First-principles data

compound; symmetry; system; method; remark; result; lab value
H₈P₂ClF; F-43m, cubic; -; GGA-PBEsol; doubtful; orientationally averaged effective hole mass (harmonic average) 1.284 m₀; -
Mn4PtPdNi2; Cmmm; at 10 GPa; GGA-PBEsol; -; "density of states within about 0.2 eV of the Fermi energy 1.321 states/eV per atom; spin polarization near the Fermi level 36.99 %; highest spin magnetic moment among all atomic sites 1.627 Bohr magnetons"; -
ZrTiPd₂Si₂; R3m, rhombohedral; -; r²SCAN; -; electron effective mass m* 0.96 m₀; -
WMoPd4; P4/mmm; -; GGA-PBEsol; -; "reflectivity at 589 nm 57.47 %; n(589 nm) 2.578; k (589 nm) 3.383; n(193 nm) 0.988; k (193 nm) 2.270"; -
Cd4MgIn3; R-3m; -; GGA-PBEsol; -; lowest optical-branch frequency at the BZ center (negative for an imaginary mode) 25.53 1/cm; -
Zr3Mn2Cu; Cmmm; -; PET-OMat-S (machine-learned potential); -; K0 120 GPa; -
MnBr2Cl; Ama2; -; rVV10; -; total magnetic moment per atom 1.00 μB per atom; -
AuAlSe2; R-3m; -; PET-OMAD-S (machine-learned potential); -; cell volume per atom 22.4 Å3/atom; -
C₆H₆N₂O₄S; Cc, monoclinic; +1.5% shear strain between [001] and [010]; revM06; -; calculated minimum direct band gap 5.726 eV; -
Rb₂CuNiCl₆; P-3m1, trigonal; -; MGGAC; -; total magnetic moment per atom 0.30 μB per atom; -
Zr₂Nb₂Ge₃; C2/m, monoclinic; +2.25% biaxial strain in the (001) plane; HISS+SOC; -; density of states within about 0.2 eV of the Fermi energy 0.314 states/eV per atom; -
CrIr₄Rh₂Pd; P-4m2, tetragonal; -; PET-OMat-S (machine-learned potential); -; E_f -0.07 eV per atom; -
Sc3RhCo2; I4/mmm; I4/mmm order with 56% unlike pairs; PBEsol+DMFT; -; calculated band gap 0.00 eV; -
half-Heusler VCoSb; -; spins tetrahedral; rVV10; -; total magnetic moment per atom 0.00 μB per atom; VCoSb (C1b, F-43m): saturation moment per atom 0.06 μB (annealed at 850 C, weak itinerant ferromagnet, static magnetization)
VPO5; P42/mbc; +2% uniaxial strain along [001]; vdW-DF3-opt1; doubtful; orientationally averaged effective hole mass (harmonic average) 7.024 m₀; -
BaAg₂GeSi; I4mm, tetragonal; -; GGA-PBEsol; -; cell volume per atom 21.5 Å3/atom; -